Computed values

We ran transition-state theory on optB88-vdW//r2SCAN+rVV10 (no better than guessing on published processes) on the initial uptake of TaCl5 after the inhibitor butanethiol (100 Pa; a layer with a one-molecule gap in each cell wherever it stays) on clean Cu(111) compared with amorphous SiO2 with an OH density of 4.1 nm⁻² (precursor supplied at 10 Pa) (remark: r2SCAN+rVV10 missed its lab check on sticking probabilities; first steps on ideal surfaces, not a film's selectivity; one patch of a glass that a learned potential made; the limits are for a further step that takes 1 s or no time; the slab has a lower form; this approach missed its lab check on selectivity) and found that its lower limit of log10 of the uptake rate on Cu(111) over that on SiO2 (250 °C) is -19.7 and its upper limit of log10 of the uptake rate on Cu(111) over that on SiO2 (250 °C) is -8.5.